Formula & Symmetry & Theory & Result \\
\hline
CuGaSe$_{2}$ & P3m1, #156 & r2SCAN & V$_{zz}$(Cu) 5.60 ×10²¹ V/m²; EFG asymmetry parameter η at the Cu site 0.00; magnitude of C$_{Q}$(Cu) 29.8 MHz; highest zero-field quadrupole resonance frequency of the Cu nuclei 14.9 MHz; V$_{zz}$(Ga) -6.91 ×10²¹ V/m²; EFG asymmetry parameter η at the Ga site 0.00 \\
ZrTaMo & Imma, #74 & r2SCAN & zirconium 4d density of states at the Fermi energy per eV per zirconium atom 0.91; tantalum 5d density of states at the Fermi energy per eV per tantalum atom 1.05; molybdenum 4d density of states at the Fermi energy per eV per molybdenum atom 0.51 \\
La$_{3}$Co$_{2}$Ge$_{3}$ & Cmcm, #63 & r2SCAN & Ge 4s orbital occupancy per atom 1.4; barycentre of the filled part of the Ge 4s band referenced to the Fermi energy -8.41 eV; Ge 4p orbital occupancy per atom 3.0; barycentre of the filled part of the Ge 4p band referenced to the Fermi energy -2.32 eV \\
ZrPt$_{5}$Zn$_{4}$ & P4/mmm, #123 & r2SCAN & average Bader volume per Zr atom 13.1 Å³; average Bader volume per Pt atom 19.2 Å³; average Bader volume per Zn atom 10.0 Å³ \\
KNaCmNbO$_{5}$ & P4/nmm, #129 & HSE06 & calculated band gap E$_{g}$ 4.2 eV \\
CsV$_{2}$P$_{5}$O$_{16}$ & Pc, #7 & r²SCAN+U & conduction-band effective mass 42.00 m₀ \\
AgSc$_{6}$S$_{4}$ & Cmcm, #63 & r2SCAN & perceptual lightness L* 75; color coordinate a* 4; CIE 1976 b* coordinate 14; C*$_{ab}$ 14 \\
SrLa2Ga4 & Immm & r2SCAN & bare intraband plasma frequency ħω_p 2.17 eV; lowest of the three principal unscreened plasma energies 1.71 eV; lowest plasmon energy 12.15 eV; solar absorptance at zero transmittance 48 %; light transmittance τ$_{v}$ of a 10 nm layer 25 %; hyperbolic spectral bandwidth Δ(ħω) 0.00 eV \\
La$_{3}$Mg$_{2}$Al$_{7}$ & R$\bar{3}$m, #166 & r2SCAN & E$_{f}$ -0.4 eV/atom \\
HfNiSi$_{3}$ & Cmmm, #65 & r2SCAN & magnitude of C$_{Q}$(Ni) 5.02 MHz; highest zero-field quadrupole resonance frequency of the Ni nuclei 2.52 MHz \\
Ti$_{4}$RuIr$_{3}$ & Fmmm, #69 & r2SCAN & nearest-neighbour bond length d(Ti–Ir) 2.68 Å; nearest-neighbour bond length d(Ti–Ru) 2.68 Å \\
Sc2TiTe4 & C2/m & r²SCAN+rVV10 & E_above_hull 0.0 meV atom⁻¹; crystal binding energy relative to isolated atoms 4.61 eV/atom; D$_{calc}$ 5.58 g/cm³; formation enthalpy with spin-orbit coupling -1.260 eV/atom \\